First-principles data

initially bare Ge(100), with buckled dimers (p(2×2)), then modified (added O: 1.6 per nm²), recoil ejection of GeO from the surface, kick along the outward normal to the group GeO as a whole with ligands that it shared with its neighbours, which has 3 Ge-Ge, 1 Ge-O and 1 O-Ge bonds to the surface and whose Ge lies 0.82 Å below the highest atom, 1.28 nm² cell at 0 K, one trajectory after a recoil of 6.565 eV by r2SCAN molecular dynamics -> restoring force on the GeO group at t = 14.96 fs 3.81 eV/Å, restoring force on the GeO group at t = 30.94 fs 3.52 eV/Å, restoring force on the GeO group at t = 51.82 fs 2.03 eV/Å, restoring force on the GeO group at t = 75.73 fs 0.72 eV/Å, restoring force on the GeO group at t = 101.35 fs 1.59 eV/Å, restoring force on the GeO group at t = 135.63 fs 0.50 eV/Å